First-principles data

Cu2InAlSe4 (I-4) by DD-RSH-CAM → bandgap calculated with the DD-RSH-CAM functional 2.25 eV